Computed values

- AgNbSeS2 (space group Cmc21): r2SCAN meta-GGA calculated density 5.927 g/cm3, average distance from each atom to its closest neighbor 2.529 Å, a-axis length 3.445 Å, cell length b 14.04 Å, c 7.965 Å
- Ge2Si3C3 (space group #38), neutral antisite silicon on the carbon sublattice (site 2 of 2), periodic cell with 32 atoms: GGA-PBEsol average DOS within approximately ±0.4 eV of the Fermi level 0.119 states/eV per atom
- MnAgAl2 (space group #123), (110) surface, 7.9-Å-thick slab: GGA-PBEsol surface energy per unit area 1.66 J/m²
- YRhZn4 (space group #216): r2SCAN meta-GGA calculated max. energy gap near EF 0.401 eV, calculated HOMO-LUMO energy gap ΔEHL 0.401 eV
- W2Sb3 (space group #12): r2SCAN meta-GGA avg. distance from W to its 8 NNs 2.800 Å
- Ba2TlPCl2 (space group #187), (11-20) surface, 6.7-Å-thick slab: WC (remark: doubtful: it includes the strain energy of another functional's geometry) surface energy per unit area 0.41 J/m²
- Ba2PdAuAl4 (space group #38): MS0 average DOS within approximately ±0.4 eV of the Fermi level 0.479 states/eV per atom
- BaMn2Bi2 (space group #11): r2SCAN meta-GGA (remark: not the ground state) calculated density 7.401 g/cm3, average distance from each atom to its closest neighbor 3.013 Å, a-axis length 8.270 Å, cell length b 4.338 Å, c 8.368 Å, lattice angle β of the conventional cell 96.12 deg
- ordered MnP0.5As0.5 (space group #31), (100) surface, 9.7-Å-thick slab: HSE06 hybrid DFT (remark: doubtful) work function 4.38 eV
- Sc2SiSe (space group #166), (11-20) surface, 7.6-Å-thick slab: BEEF-vdW calculated VBM–CBM gap 0.00 eV
- TiTaNb2N4 (space group P4mm), (110) surface, 8.6 Å film: HSE06 hybrid DFT average DOS within approximately ±0.2 eV of the Fermi level 0.318 states/eV per atom
- Cd5B3O9Cl (space group Cm), neutral B vacancy (site 2 of 2), 36-atom cell: r2SCAN meta-GGA total spin magnetic moment of the cell 1 μB, highest spin moment of any atom 0.384 μB
- ordered Mg0.4Cd0.6Se0.2Te0.8 (space group #160), (11-20) surface, 9.0-Å-thick slab: MACE-MPA-0 (machine-learned potential) surface energy per unit area 0.22 J/m²
- HfPtNiIn (space group F-43m), (110) surface, 6.8 Å film: r2SCAN meta-GGA calculated VBM–CBM gap 0.00 eV
- CsAgPbF6 (space group #149), neutral lithium interstitial, 27-atom supercell, referenced to the pure elements: SevenNet-l3i5 (machine-learned potential) E_form -3.34 eV
- Sr4GeS5 (space group #79): GW (G0W0 from r2SCAN) (remark: doubtful: the cell's symmetry or starting geometry may have kept it from a lower structure) calculated max. energy gap near EF 3.605 eV, calculated HOMO-LUMO energy gap ΔEHL 3.605 eV